Calculated properties

- monoclinic Ag2MgSiS4 (Pc), (010) slab: r2SCAN VBM depth below vacuum 6.05 eV
- monoclinic HfTi3N (C2/m), (31-2) slab: r2SCAN surface formation energy 2.06 J m-2
- tetragonal CdAs2 (I4122), (100) slab: r2SCAN surface formation energy 0.54 J m-2
- orthorhombic Dy3Co3Cu (Cmcm): r2SCAN bulk modulus B0 90 GPa
- monoclinic Ca7TiIr16O48 (C2/m): r2SCAN crystal density 7.74 g/cm^3, E_hull (compound itself excluded from the hull) 56 meV per atom, E_coh 5.15 eV/atom
- orthorhombic Na2W2O7 (Cmc21): HSE06 (on a learned potential's structures, which DFT didn't relax again where its forces were small, with any size correction from that potential's own relaxations, and in HSE06's lattice) (remark: here with no correction for the supercell's size) Em (Cu_i, lowest-barrier path, HSE06) 0.266 eV
- orthorhombic Ag2GeS3 (Cmc21), (010) slab, slab: large: the study of adsorption in HSE06 (starting from r2SCAN+rVV10's structures) DFT-HSE06 adsorption energy of atomic hydrogen 0.33 eV
- monoclinic Bi5TiNbWO15 (C2): r2SCAN crystal density 8.55 g/cm^3, E_hull (compound itself excluded from the hull) 1 meV per atom, E_coh 5.23 eV/atom
- orthorhombic MgB2C2 (Cmce): HSE06 calculated VBM–CBM gap 1.89 eV
- orthorhombic YSc2Sb (Cmcm): r2SCAN+rVV10 V/N 25.4 Å³/atom
- monoclinic Ba2VO4 (P21/c): r2SCAN+U (remark: the magnetic order is undecided) highest magnetic moment on any atom 0.69 μ_B, μ0M 0.10 T, E(lowest non-FM order) − E(FM) 0.0 meV per magnetic atom
- tetragonal DySeF (P4/nmm): HSE06+D3 crystal density 8.56 g/cm^3, E_hull (compound itself excluded from the hull) -4 meV per atom